{"formula": "monoclinic ZrO2", "case": "Ti_Zr–Mg_Zr pair, charge -1, spin 1/2, about C1 symmetry, nucleus: Mg with 6 O at 2.10 to 2.27 Å, part of the defect, 2.17 Å from the atom with the most spin", "xc": "HSE06", "remark": "this charge is never the stable one", "CQ(²⁵Mg) [MHz]": -6.19, "quadrupolar asymmetry parameter ηQ": 0.64, "Voronoi spin population of the atom [electrons]": -0.003, "site-projected net spin of s character (PAW sphere) [electrons]": -0.001, "p-orbital spin population in the atom's PAW sphere [electrons]": -0.001}